Computed values

- first intermediate in the aqueous cleavage of the Ga-O bond of [Ga(OH)3-OSi(OH)3]⁻ (a cluster model of a silicate of Ga) by H2O2 (keeping its O-O bond), 3 further explicit waters, etchant at 1 mol/L, a path on which the metal first binds the new group; at this point: with the bond whole and a new group other than water on the metal: ωB97M-V/SMD//B3LYP-D4 WBI(Ga–O_leaving) 0.61, central Ga atomic charge (IAO) 1.34 e, charge of the departing O atom in the intrinsic atomic orbital basis -1.03 e
- aqueous [Ga(OH)3-OSi(OH)3]⁻, prior to attack on the bond marked by the dash: ωB97M-V/SMD//B3LYP-D4 (remark: continuum solvation is poor at so high a charge) WBI(Ga–O_leaving) 0.57, central Ga atomic charge (IAO) 1.35 e, charge of the departing O atom in the intrinsic atomic orbital basis -1.04 e, HOMO level -10.573 eV, LUMO energy (may be a diffuse state) 0.499 eV
- first transition state in the aqueous cleavage of the Ga-O bond of Ga(OH)2(H2O)-OSn(OH)3 (a cluster model of an oxide of In, Ga, Zn or Sn, such as IGZO or ITO) by HF2⁻, 3 further explicit waters, etchant at 1 mol/L, a path on which the metal first binds the new group; at this point: Ga-F forms and H transfer: ωB97M-V/SMD//B3LYP-D4 WBI(Ga–O_leaving) 0.49, central Ga atomic charge (IAO) 1.36 e, charge of the departing O atom in the intrinsic atomic orbital basis -0.84 e, WBI(Ga–F, forming) 0.08
- first transition state in the aqueous cleavage of the Ga-O bond of [Ga(OH)3-OSi(OH)3]⁻ (a cluster model of a silicate of Ga) by F⁻, 3 further explicit waters, etchant at 1 mol/L, a path on which the metal first binds the new group; at this point: Ga-F forms: ωB97M-V/SMD//B3LYP-D4 (remark: continuum solvation is poor at so high a charge) WBI(Ga–O_leaving) 0.56, central Ga atomic charge (IAO) 1.28 e, charge of the departing O atom in the intrinsic atomic orbital basis -1.04 e, WBI(Ga–F, forming) 0.23
- transition state 2 of the aqueous-phase GaF2(H2O)-OGa(OH)2(H2O) + HCl reaction (Ga–O scission, cluster model of Ga2O3), 3 further explicit waters, etchant at 1 mol/L, its parts already together, a path on which the metal first binds the new group; at this point: Ga-O breaks: ωB97M-V/SMD//B3LYP-D4 WBI(Ga–O_leaving) 0.14, central Ga atomic charge (IAO) 1.24 e, charge of the departing O atom in the intrinsic atomic orbital basis -0.86 e
- third transition state in the aqueous cleavage of the Ga-O bond of Ga(OH)2(H2O)-OSi(OH)3 (a cluster model of a silicate of Ga) by HCl, 3 further explicit waters, etchant at 1 mol/L, its parts already together, a path on which the metal first binds the new group; at this point: Ga-O breaks: ωB97M-V/SMD//B3LYP-D4 WBI(Ga–O_leaving) 0.08, central Ga atomic charge (IAO) 1.23 e, charge of the departing O atom in the intrinsic atomic orbital basis -0.88 e
- second intermediate in the aqueous cleavage of the Ga-O bond of Ga(OH)2(H2O)-OSn(OH)3 (a cluster model of an oxide of In, Ga, Zn or Sn, such as IGZO or ITO) by oxalic acid, 3 further explicit waters, etchant at 1 mol/L, a path on which the metal first binds the new group; at this point: with the bond whole and a new group other than water on the metal: ωB97M-V/SMD//B3LYP-D4 WBI(Ga–O_leaving) 0.48, central Ga atomic charge (IAO) 1.33 e, charge of the departing O atom in the intrinsic atomic orbital basis -0.83 e
- first transition state in the aqueous cleavage of the Ga-O bond of Ga(OH)2(H2O)-OSi(OH)3 (a cluster model of a silicate of Ga) by HF2⁻, 3 further explicit waters, etchant at 1 mol/L, a path on which the metal first binds the new group; at this point: Ga-F forms and H transfer: ωB97M-V/SMD//B3LYP-D4 WBI(Ga–O_leaving) 0.64, central Ga atomic charge (IAO) 1.37 e, charge of the departing O atom in the intrinsic atomic orbital basis -1.02 e, WBI(Ga–F, forming) 0.13
- third transition state in the aqueous cleavage of the Ga-O bond of Ga(OH)2(H2O)-OGa(OH)2(H2O) (a cluster model of Ga2O3) by H2O2 (keeping its O-O bond), 3 further explicit waters, etchant at 1 mol/L, a path on which the metal first binds the new group; at this point: Ga-O breaks: ωB97M-V/SMD//B3LYP-D4 WBI(Ga–O_leaving) 0.12, central Ga atomic charge (IAO) 1.34 e, charge of the departing O atom in the intrinsic atomic orbital basis -0.88 e
- first transition state (TS1) along the pathway by which H3PO4 breaks the Ga–O bond of Ga(OH)F(H2O)-OGa(OH)2(H2O) (a cluster representing Ga2O3) in water, 3 further explicit waters, etchant at 1 mol/L, a path on which the metal first binds the new group; at this point: Ga-O forms and H transfer: ωB97M-V/SMD//B3LYP-D4 WBI(Ga–O_leaving) 0.49, central Ga atomic charge (IAO) 1.40 e, charge of the departing O atom in the intrinsic atomic orbital basis -0.82 e, WBI(Ga–O, forming) 0.14
- intermediate of the Ga(OH)F(H2O)-OGa(OH)2(H2O) + F⁻ reaction (Ga–O cleavage, aqueous, Ga2O3 cluster model), 3 further explicit waters, etchant at 1 mol/L, a path on which the metal first binds the new group; at this point: with the bond whole and a new group other than water on the metal: ωB97M-V/SMD//B3LYP-D4 WBI(Ga–O_leaving) 0.48, central Ga atomic charge (IAO) 1.39 e, charge of the departing O atom in the intrinsic atomic orbital basis -0.84 e
- the second intermediate in the aqueous cleavage of the Ga-O bond of GaF2(H2O)-OGa(OH)2(H2O) (a cluster model of Ga2O3) by H3PO4, 3 further explicit waters, etchant at 1 mol/L, a path on which the metal first binds the new group; at this point: with the bond whole and a new group other than water on the metal: ωB97M-V/SMD//B3LYP-D4 WBI(Ga–O_leaving) 0.40, central Ga atomic charge (IAO) 1.35 e, charge of the departing O atom in the intrinsic atomic orbital basis -0.81 e
- intermediate in the aqueous cleavage of the Ga-O bond of Ga(OH)F(H2O)-OGa(OH)2(H2O) (a cluster model of Ga2O3) by HF with H3O⁺, 3 further explicit waters, etchant at 1 mol/L, its parts already together, a path on which the metal first binds the new group; at this point: with the bond whole and a new group other than water on the metal: ωB97M-V/SMD//B3LYP-D4 WBI(Ga–O_leaving) 0.42, central Ga atomic charge (IAO) 1.38 e, charge of the departing O atom in the intrinsic atomic orbital basis -0.82 e